DFT-PBEsol gives polar orthorhombic (Pca21) HfO2 with Ti on 18.8% of the cation sites (stress-free, one quasi-random Hf26Ti6O64 cell, uniform polarization reversal through the tetragonal structure) (remark: the same calculation in r2SCAN+rVV10 missed its lab check; the tetragonal structure is distorted; real films switch at far lower fields) an Ec (intrinsic, max. path slope, forward) of 16.1 MV/cm and an intrinsic Ec from the steepest slope of the path (backward) of 11.4 MV/cm.
r²SCAN+rVV10 gives strontium-doped ZrO2 in the polar Pca2_1 phase, Sr on 3.12% of cation sites with compensating V_O on 1.56% of O sites ((001) film at +3% biaxial strain, one quasi-random Zr31SrO63 cell, uniform polarization reversal with the polar and spacer layers swapping roles) (remark: this method missed its lab check; the path passes a structure below both polar states; real films switch at far lower fields) an Ec (intrinsic, max. path slope, forward) of 22.9 MV/cm and an intrinsic Ec from the steepest slope of the path (backward) of 20.1 MV/cm.
DFT-PBEsol predicts that wurtzite Al0.67Sc0.33N with 12.5% B on the cation sublattice (stress-free, one quasi-random Al26Sc16B6N48 cell, uniform polarization reversal through the layered hexagonal structure) (remark: the same calculation in r2SCAN+rVV10 missed its lab check; real films switch at far lower fields) has an Ec (intrinsic, max. path slope, forward) of 28.5 MV/cm and an intrinsic Ec from the steepest slope of the path (backward) of 26.6 MV/cm.
r²SCAN+rVV10 gives ZrO2 in the polar orthorhombic Pca2_1 structure with Ta replacing 12.5% of the cations and 3.12% of the cation sites left empty for charge compensation (stress-free, one quasi-random Zr27Ta4O64 cell, uniform polarization reversal with oxygen crossing the cation planes, through Pbcm) (remark: this method missed its lab check; real films switch at far lower fields) an Ec (intrinsic, max. path slope, forward) of 14.9 MV/cm and an intrinsic Ec from the steepest slope of the path (backward) of 15.7 MV/cm.
DFT (LDA) gives wurtzite Ga0.75Sc0.25N with 16.7% Y on the cation sublattice (stress-free, one quasi-random Ga28Sc12Y8N48 cell, uniform polarization reversal through the layered hexagonal structure) (remark: the same calculation in r2SCAN+rVV10 missed its lab check; real films switch at far lower fields) an Ec (intrinsic, max. path slope, forward) of 14.7 MV/cm and an intrinsic Ec from the steepest slope of the path (backward) of 15.6 MV/cm.
DFT-r2SCAN predicts that polar orthorhombic (Pca21) ZrO2 with Sc on 6.25% of the cation sites and compensating vacancies on 1.56% of the O sites ((111) film at -2% biaxial strain, one quasi-random Zr30Sc2O63 cell, uniform polarization reversal through the tetragonal structure) (remark: the same calculation in r2SCAN+rVV10 missed its lab check; probably an upper bound; real films switch at far lower fields) has an Ec (intrinsic, max. path slope, forward) of 7.1 MV/cm and an intrinsic Ec from the steepest slope of the path (backward) of 6.4 MV/cm.
DFT-PBEsol gives polar orthorhombic (Pca21) Hf0.5Zr0.5O2 with Ti on 6.25% of the cation sites ((001) film at 0% biaxial strain, one quasi-random Hf15Zr15Ti2O64 cell, uniform polarization reversal through the tetragonal structure) (remark: the same calculation in r2SCAN+rVV10 missed its lab check; real films switch at far lower fields) an Ec (intrinsic, max. path slope, forward) of 10.8 MV/cm and an intrinsic Ec from the steepest slope of the path (backward) of 14.9 MV/cm.
DFT-r2SCAN gives wurtzite ZnO with Mg on 16.7% of the cation sites (stress-free, one quasi-random Zn40Mg8O48 cell, uniform polarization reversal through the layered hexagonal structure) (remark: the same calculation in r2SCAN+rVV10 missed its lab check; real films switch at far lower fields) an Ec (intrinsic, max. path slope, forward) of 16.0 MV/cm and an intrinsic Ec from the steepest slope of the path (backward) of 16.0 MV/cm.
DFT (LDA) predicts that polar orthorhombic (Pca21) HfO2 with Te on 12.5% of the cation sites (stress-free, one quasi-random Hf28Te4O64 cell, uniform polarization reversal with oxygen crossing the cation planes, through Pbcm) (remark: the same calculation in r2SCAN+rVV10 missed its lab check; real films switch at far lower fields) has an Ec (intrinsic, max. path slope, forward) of 20.4 MV/cm and an intrinsic Ec from the steepest slope of the path (backward) of 20.5 MV/cm.
DFT-PBEsol gives polar orthorhombic (Pca21) Hf0.5Zr0.5O2 with Sc on 6.25% of the cation sites and compensating vacancies on 1.56% of the O sites ((111) film at 0% biaxial strain, one quasi-random Hf15Zr15Sc2O63 cell, uniform polarization reversal with oxygen crossing the cation planes, through Pbcm) (remark: the same calculation in r2SCAN+rVV10 missed its lab check; real films switch at far lower fields) an Ec (intrinsic, max. path slope, forward) of 17.3 MV/cm and an intrinsic Ec from the steepest slope of the path (backward) of 17.0 MV/cm.
DFT (LDA) predicts that polar orthorhombic (Pca21) Hf0.5Zr0.5O2 with Ge on 6.25% of the cation sites ((001) film at 0% biaxial strain, one quasi-random Hf15Zr15Ge2O64 cell, uniform polarization reversal with oxygen crossing the cation planes, through Pbcm) (remark: the same calculation in r2SCAN+rVV10 missed its lab check; real films switch at far lower fields) has an Ec (intrinsic, max. path slope, forward) of 17.7 MV/cm and an intrinsic Ec from the steepest slope of the path (backward) of 17.9 MV/cm.
DFT (LDA) gives polar orthorhombic (Pca21) ZrO2 with Ge on 6.25% of the cation sites (stress-free, one quasi-random Zr30Ge2O64 cell, uniform polarization reversal with the polar and spacer layers swapping roles) (remark: the same calculation in r2SCAN+rVV10 missed its lab check; real films switch at far lower fields) an Ec (intrinsic, max. path slope, forward) of 6.6 MV/cm and an intrinsic Ec from the steepest slope of the path (backward) of 6.6 MV/cm.
DFT-r2SCAN gives polar orthorhombic (Pca21) HfO2 with Ce on 6.25% of the cation sites ((111) film at -2% biaxial strain, one quasi-random Hf30Ce2O64 cell, uniform polarization reversal with oxygen crossing the cation planes, through Pbcm) (remark: the same calculation in r2SCAN+rVV10 missed its lab check; real films switch at far lower fields) an Ec (intrinsic, max. path slope, forward) of 19.4 MV/cm and an intrinsic Ec from the steepest slope of the path (backward) of 18.4 MV/cm.
DFT-PBEsol gives polar orthorhombic (space group No. 29) ZrO2 co-substituted with Y (6.25% of cation sites) and Ce (3.12% of cation sites) plus compensating O-site vacancies (1.56% of O sites) (stress-free, one quasi-random Zr29Y2CeO63 cell, uniform polarization reversal with oxygen crossing the cation planes, through Pbcm) (remark: the same calculation in r2SCAN+rVV10 missed its lab check; real films switch at far lower fields) an Ec (intrinsic, max. path slope, forward) of 14.3 MV/cm and an intrinsic Ec from the steepest slope of the path (backward) of 16.6 MV/cm.
r²SCAN+rVV10 predicts that beryllium-doped Hf0.5Zr0.5O2 in the polar Pca2_1 phase, Be on 6.25% of cation sites with compensating V_O on 3.12% of O sites (stress-free, one quasi-random Hf15Zr15Be2O62 cell, uniform polarization reversal with oxygen crossing the cation planes, through Pbcm) (remark: this method missed its lab check; real films switch at far lower fields) has an Ec (intrinsic, max. path slope, forward) of 20.4 MV/cm and an intrinsic Ec from the steepest slope of the path (backward) of 22.1 MV/cm.
DFT-PBEsol gives polar orthorhombic (Pca21) ZrO2 with Ce on 12.5% of the cation sites (stress-free, one quasi-random Zr28Ce4O64 cell, uniform polarization reversal through the tetragonal structure) (remark: the same calculation in r2SCAN+rVV10 missed its lab check; real films switch at far lower fields) an Ec (intrinsic, max. path slope, forward) of 6.8 MV/cm and an intrinsic Ec from the steepest slope of the path (backward) of 6.3 MV/cm.
r²SCAN+rVV10 predicts that scandium-doped HfO2 in the polar Pca2_1 phase, Sc on 6.25% of cation sites with compensating V_O on 1.56% of O sites ((001) film at -3% biaxial strain, one quasi-random Hf30Sc2O63 cell, uniform polarization reversal with oxygen crossing the cation planes, through Pbcm) (remark: this method missed its lab check; real films switch at far lower fields) has an Ec (intrinsic, max. path slope, forward) of 20.3 MV/cm and an intrinsic Ec from the steepest slope of the path (backward) of 21.1 MV/cm.
DFT (LDA) predicts that barium-doped HfO2 in the polar Pca2_1 phase, Ba on 6.25% of cation sites with compensating V_O on 3.12% of O sites (stress-free, one quasi-random Hf30Ba2O62 cell, uniform polarization reversal with oxygen crossing the cation planes, through Pbcm) (remark: the same calculation in r2SCAN+rVV10 missed its lab check; real films switch at far lower fields) has an Ec (intrinsic, max. path slope, forward) of 18.5 MV/cm and an intrinsic Ec from the steepest slope of the path (backward) of 18.6 MV/cm.
r²SCAN+rVV10 gives substoichiometric polar Pca2_1 HfO2 with uncompensated oxygen vacancies occupying 1.56% of the O sublattice ((001) film at -2% biaxial strain, Hf32O63 cell, uniform polarization reversal through the tetragonal structure) (remark: this method missed its lab check; real films switch at far lower fields) an Ec (intrinsic, max. path slope, forward) of 20.4 MV/cm and an intrinsic Ec from the steepest slope of the path (backward) of 20.3 MV/cm.
DFT (LDA) predicts that gadolinium-doped ZrO2 in the polar Pca2_1 phase, Gd on 6.25% of cation sites with compensating V_O on 1.56% of O sites ((111) film at +2% biaxial strain, one quasi-random Zr30Gd2O63 cell, uniform polarization reversal through the tetragonal structure) (remark: the same calculation in r2SCAN+rVV10 missed its lab check; the tetragonal structure is distorted; real films switch at far lower fields) has an Ec (intrinsic, max. path slope, forward) of 9.1 MV/cm and an intrinsic Ec from the steepest slope of the path (backward) of 7.1 MV/cm.
r²SCAN+rVV10 predicts that wurtzite GaN with 8.33% Sc on the cation sublattice ((0001) film at -2% biaxial strain, one quasi-random Ga44Sc4N48 cell, uniform polarization reversal through the layered hexagonal structure) (remark: this method missed its lab check; real films switch at far lower fields) has an Ec (intrinsic, max. path slope, forward) of 49.3 MV/cm and an intrinsic Ec from the steepest slope of the path (backward) of 48.8 MV/cm.
DFT-r2SCAN predicts that polar orthorhombic (Pca21) ZrO2 with Ce on 9.38% of the cation sites (stress-free, one quasi-random Zr29Ce3O64 cell, uniform polarization reversal with the polar and spacer layers swapping roles) (remark: the same calculation in r2SCAN+rVV10 missed its lab check; real films switch at far lower fields) has an Ec (intrinsic, max. path slope, forward) of 7.5 MV/cm and an intrinsic Ec from the steepest slope of the path (backward) of 7.1 MV/cm.
r²SCAN+rVV10 gives polar orthorhombic (space group No. 29) HfO2 co-substituted with Gd (6.25% of cation sites) and Ce (3.12% of cation sites) plus compensating O-site vacancies (1.56% of O sites) (stress-free, one quasi-random Hf29Gd2CeO63 cell, uniform polarization reversal through the tetragonal structure) (remark: this method missed its lab check; real films switch at far lower fields) an Ec (intrinsic, max. path slope, forward) of 14.2 MV/cm and an intrinsic Ec from the steepest slope of the path (backward) of 10.3 MV/cm.
DFT (LDA) predicts that wurtzite-type AlN with magnesium substituted on 8.33% and titanium on 8.33% of the cation sites (stress-free, one quasi-random Al40Mg4Ti4N48 cell, uniform polarization reversal through the layered hexagonal structure) (remark: the same calculation in r2SCAN+rVV10 missed its lab check; real films switch at far lower fields) has an Ec (intrinsic, max. path slope, forward) of 18.2 MV/cm and an intrinsic Ec from the steepest slope of the path (backward) of 17.1 MV/cm.